Crystal	Symmetry	lab value	Theory	Remark	Result
Sc4FeCo3	I4/mmm	-	r2SCAN	-	crystallographic density D_x 5.43 g/cm³
Tl₂CeNdS₄	P2/m	-	r2SCAN+rVV10	-	average electron effective mass 4.40 m_0
NdZnSbO	P4/nmm	-	r2SCAN shifted to the HSE06 gap	4f levels left out	calculated optical absorption onset relative to E_g 1.79 eV; absorption threshold for vertical transitions at α = 10 μm⁻¹ 2.74 eV; direct absorption coefficient at 589 nm 0.21 per μm; theoretical maximum power conversion efficiency of a 0.5 μm thick solar cell from direct absorption 3.9 %
Y₂ZrTe₄	C2/m	-	r2SCAN+rVV10	-	interband imaginary permittivity ε″ at 0.5 eV 20; interband imaginary permittivity ε″ at 0.75 eV 18; interband imaginary permittivity ε″ at 1 eV 14; interband imaginary permittivity ε″ at 1.25 eV 8.4; interband imaginary permittivity ε″ at 1.5 eV 6.2; interband imaginary permittivity ε″ at 2 eV 7.9
Ti4Ir3Cu	Fmmm	-	r2SCAN	-	calculated band gap with SOC 0.00 eV
C20H22N8Pd	P-1	-	r2SCAN+rVV10	-	n(Pd 4d) per atom summed over filled states 8.7; centre of gravity of the occupied Pd 4d states with respect to the top of the valence band -2.04 eV; n(C 2p) per atom summed over filled states 2.8; centre of gravity of the occupied C 2p states with respect to the top of the valence band -5.30 eV; n(N 2p) per atom summed over filled states 3.5; centre of gravity of the occupied N 2p states with respect to the top of the valence band -4.48 eV
Ni₅B₁₆	Pmma	-	r2SCAN	-	modulus of rigidity (G) 164 GPa; modulus of elasticity in tension 404 GPa; Poisson's ratio 0.23; crystallographic density D_x 5.03 g/cm³; bulk modulus under hydrostatic loading 253 GPa; universal anisotropic index 0.03
RbBe₂MoF₈	R-3	-	r2SCAN+U	-	average volume per atom 14 A^3/atom
Rb2CaMnF6	Fm-3m	-	r2SCAN+U	-	mean atoms-in-molecules (AIM) basin volume for Rb 24.7 Å^3; mean atoms-in-molecules (AIM) basin volume for Ca 11.2 Å^3; mean atoms-in-molecules (AIM) basin volume for Mn 9.7 Å^3; mean atoms-in-molecules (AIM) basin volume for F 15.6 Å^3
Hf₃Mn₂Si₃	Cmcm	-	r2SCAN	-	magnitude of m_s(Mn) with SOC 2.74 Bohr magnetons
Ba4ZnTiTa2O12	I41/amd	-	r2SCAN	-	band gap pressure coefficient -18.6 meV/GPa; calculated hydrostatic deformation potential of the gap (dE_g/dlnV) 2.94 eV; bulk modulus under hydrostatic loading 158 GPa
TlPuTeO₆	Ima2	-	r2SCAN+U	-	nearest-neighbour Te–O distance 1.90 Å; nearest-neighbour Pu–O distance 2.07 Å; nearest-neighbour Tl–O distance 2.76 Å
La₂VAgN	P4/mmm	-	r2SCAN	-	CIELAB lightness L* 77; CIE a* -1; CIELAB b* (+ yellow, − blue) 5; C*_ab 5
Tl₂HgUBr₈	P2/m	-	r2SCAN+U	-	electron m* at 17° relative to the a axis 27 m_0
La₃BeScS₇	P6₃	-	r2SCAN	-	nearest-neighbour Be–S distance 2.13 Å; nearest-neighbour Sc–S distance 2.56 Å; nearest-neighbour La–S distance 2.78 Å
SmCo₂Ge₂	I4/mmm	-	r2SCAN	-	ρ × λ (worst axis) 19.4 ×10⁻¹⁶ Ω m²
AgCuPO₄	I-4	-	r2SCAN	-	modulus of rigidity (G) 29.8 GPa; modulus of elasticity in tension 78.9 GPa; Poisson's ratio 0.32; crystallographic density D_x 4.94 g/cm³; bulk modulus under hydrostatic loading 52.2 GPa; universal anisotropic index 2.3
Sr₈AuAs₅	I-4	-	r2SCAN+rVV10 shifted to the HSE06 gap	-	calculated optical absorption onset relative to E_g 0.17 eV; absorption threshold for vertical transitions at α = 10 μm⁻¹ 1.65 eV; direct absorption coefficient at 589 nm 26 per μm; theoretical maximum power conversion efficiency of a 0.5 μm thick solar cell from direct absorption 26.3 %
NaSbSe2	C2/c	NaSbSe2 (Fm-3m): band gap = 1.3 eV (298 K, approximate)	HSE06	-	calculated minimum direct band gap 0.90 eV; calculated band gap with SOC 0.80 eV; calculated E_g^dir (with SOC) 0.80 eV
ScNiPdAu	I-4m2	-	r2SCAN	-	mean atoms-in-molecules (AIM) charge on Sc 1.63 e; mean atoms-in-molecules (AIM) charge on Ni -0.20 e; mean atoms-in-molecules (AIM) charge on Pd -0.62 e; mean atoms-in-molecules (AIM) charge on Au -0.81 e
perovskite SrPdH₃	-	-	r2SCAN	-	wavelength of the reflectance dip 530 nm; R_min at the reflectivity dip 8 %
LiCa₃PtO₆	R-3c	-	r2SCAN	-	mean atoms-in-molecules (AIM) basin volume for Li 3.3 Å^3; mean atoms-in-molecules (AIM) basin volume for Ca 11.5 Å^3; mean atoms-in-molecules (AIM) basin volume for Pt 11.1 Å^3; mean atoms-in-molecules (AIM) basin volume for O 13.8 Å^3
BaSr₂Al₆	P6/mmm	-	r2SCAN	-	interband imaginary permittivity ε″ at 3 eV 13; interband imaginary permittivity ε″ at 5 eV 5.7
Ra3EuNb2O9	P-3m1	-	HSE06	-	calculated E_g 0.6 eV